NaCo2O4 (space group P21/m) | r²SCAN+U | calculated density 4.49 g/cm3
VSbF8 (space group P-1) | r²SCAN+rVV10 | calculated density 3.85 g/cm3 | energy above the convex hull of competing phases 30 meV/atom | cohesive energy per atom 4.27 eV/atom
Ca2PtGeP4 (space group P-1) | r2SCAN meta-GGA | calculated density 4.73 g/cm3 | energy above the convex hull of competing phases 112 meV/atom | cohesive energy per atom 4.25 eV/atom
In3AsS6 (space group P-1) | r²SCAN+rVV10 | calculated density 4.60 g/cm3 | energy above the convex hull of competing phases 21 meV/atom | cohesive energy per atom 3.55 eV/atom
BiCuTiO4 (space group Pc) | r²SCAN+rVV10 | calculated density 7.04 g/cm3 | energy above the convex hull of competing phases 57 meV/atom | cohesive energy per atom 5.31 eV/atom
Sr2La2O5 (space group C2/m) | r2SCAN meta-GGA | calculated density 5.70 g/cm3 | energy above the convex hull of competing phases 44 meV/atom | cohesive energy per atom 6.18 eV/atom
Ti3Mn3Sn2 (space group Pn-3m) | r2SCAN meta-GGA | calculated density 6.73 g/cm3 | energy above the convex hull of competing phases 10 meV/atom | cohesive energy per atom 4.03 eV/atom | DOS at the Fermi level 0.51 per eV per atom
CaRuO5 (space group P-1) | r2SCAN meta-GGA | calculated density 3.73 g/cm3 | energy above the convex hull of competing phases 25 meV/atom | cohesive energy per atom 4.77 eV/atom
Ca3Zn2O5 (space group Cmc21) | r2SCAN meta-GGA | calculated density 4.21 g/cm3 | energy above the convex hull of competing phases 23 meV/atom | cohesive energy per atom 4.90 eV/atom
RbScCl3 (space group P63/mmc) | HSEsol | calculated density 2.97 g/cm3
MgGa2SiP4 (space group I-42m) | r2SCAN meta-GGA | calculated density 3.18 g/cm3 | energy above the convex hull of competing phases 18 meV/atom | cohesive energy per atom 3.71 eV/atom
Y2Cr2S5 (space group R-3m) | r²SCAN+rVV10 | calculated density 3.81 g/cm3 | energy above the convex hull of competing phases 124 meV/atom | cohesive energy per atom 5.13 eV/atom | DOS at the Fermi level 0.31 per eV per atom
ThTi6N2 (space group P21212) | r2SCAN meta-GGA | calculated density 6.47 g/cm3 | energy above the convex hull of competing phases 24 meV/atom | cohesive energy per atom 5.79 eV/atom | DOS at the Fermi level 0.63 per eV per atom
V3NiSb5 (space group Cmc21) | r²SCAN+rVV10 | calculated density 7.57 g/cm3 | energy above the convex hull of competing phases 76 meV/atom | cohesive energy per atom 3.93 eV/atom | DOS at the Fermi level 0.51 per eV per atom
CoPd5Pb3BiSe4 (space group P1) | r2SCAN meta-GGA | calculated density 9.35 g/cm3 | cohesive energy per atom 3.67 eV/atom | DOS at the Fermi level 0.254 per eV per atom
chalcopyrite CuFeSe2 | r2SCAN meta-GGA | calculated density 5.45 g/cm3 | energy above the convex hull of competing phases 29 meV/atom | cohesive energy per atom 3.76 eV/atom [measured: density 5.45 g/cm³ (eskebornite, X-ray density)]